Computed values

Ti on Ta's site in amorphous Ta4N, mean over sites; RPBE on r2SCAN geometries (remark: not checked against measurements; a learned potential made the glass; some hops end in hardly any well; sites were chosen for an easy hop of the host's atom); barrier to hop into a neighbouring Ta vacancy 0.60 eV; activation energy of the vacancy hop relative to Ta's own (barrier difference less binding) -0.27 eV
formation of the Rh(CO)⁺/NO⁻ ion pair in electron collisions with free Rh(CO)(NO) molecules; PBE0-D3(BJ)//ωB97X-D3(BJ) (remark: not checked against measurements); thermochemical threshold energy at 0 K 9.89 eV
ordered Hf₀.₅Zr₀.₅O₂ (Pc), O-site vacancy, 2Hf+1Zr-coordinated O site (mean 2.11 Å), net spin polarization 0 μB in the +2 charge state and 1 μB in the +1 charge state; DD-r2SCAN (remark: the host also self-traps holes; such values missed their lab check); vertical emission energy if radiative (hole capture at charge +1) 2.89 eV; vertical photoionization energy (hole release from charge +2) 5.31 eV
HF molecule adsorbed on the bare (001) facet of W₂N in the tetragonal β-Mo₂N structure, 0.68 intact molecules per nm²; RPBE (remark: the same calculation in r2SCAN+rVV10 missed its lab check; the surface is metastable, as it has a lower form; at best metastable, as a reacted form is lower in r2SCAN+rVV10); adsorption energy (negative if bound) -0.21 eV
In-Ga-Zn oxide (amorphous, 2:1:1 metal atomic ratio), In atom (bonded to 5 O; 3.73 Å from the defect) at interstitial H (charge -1; as a hydroxyl; nearest metals Zn at 2.5 Å, Zn at 2.6 Å, Ga at 2.7 Å, In at 2.8 Å and Ga at 3.0 Å); HSE06 on r2SCAN geometries (remark: such values missed their lab check, which had only other elements; a learned potential made the glass; the structure isn't a minimum in HSE06; metals trap two of the electrons, and in HSE06 such forms are almost never as stable as charge +1; includes a lasting rearrangement of the glass); quadrupole coupling C_Q of ¹¹⁵In -260 MHz
clean ruthenium (0001) surface, HfCl4 adsorbed on a full inhibitor layer of benzaldehyde (bound by benzaldehyde → C7H5O* + ½ H2; 2.5 per nm²), 1.57 nm² surface unit cell; transition-state theory on optB88-vdW//r2SCAN+rVV10 (remark: not checked against measurements; the inhibitors move aside, over an unknown barrier; with estimated vibrations); Arrhenius activation energy of molecular desorption (250 °C) 1.16 eV; log10 of the rate constant of molecular desorption in s⁻¹ (150 °C) 3.8; log10 of the rate constant of molecular desorption in s⁻¹ (250 °C) 6.4; log10 of the rate constant of molecular desorption in s⁻¹ (350 °C) 8.2
aqueous oxidation of the Si-Si bond of Si(OH)-Si at a corner of a ten-atom cage cut from silicon and capped with H, as on a (111) face (a cluster model of silicon) by HO2⁻, 3 more waters included explicitly, 1 mol dm⁻³ etchant, oxidation proceeds stepwise; r2SCAN-D4/SMD//B3LYP-D4 (remark: this method missed its lab check; the change with temperature is unreliable); log10 of the Eyring rate per bond in s⁻¹ (80 °C, 1 mol/L of etchant) 6.6
N(CH₃)₂/ε-TaN(10-11) (N-terminated surface); RPBE//rev-vdW-DF2 (remark: the same calculation in rev-vdW-DF2 missed its lab check); formation energy (against CH4(g), NH3(g) and H2(g)) 1.12 eV